Calculated properties

When a short-circuited Mo(110)/wurtzite Al0.67Sc0.33N(0001)/Mo(110) capacitor (8 cation planes thick, ordered alloy with zigzag chains of the rarer cation, bcc Mo strained to fit the film, single domain, with Ga in place of all the outermost cations at its top interface, polarized away from the top interface, at the interface that the polarization points away from) is calculated with r²SCAN+rVV10 (remark: not checked against measurements; an interface reacted), the N_contacts/A for N(film)–Mo(electrode) is 25.3 per nm², the minimum N(film)–Mo(electrode) interatomic distance d_min is 1.99 angstrom, the interatomic distance averaged over N(film)···Mo(electrode) contacts is 2.20 angstrom, the N_contacts/A for Ga(film)–Mo(electrode) is 25.3 per nm², the minimum Ga(film)–Mo(electrode) interatomic distance d_min is 2.52 angstrom and the interatomic distance averaged over Ga(film)···Mo(electrode) contacts is 2.91 angstrom.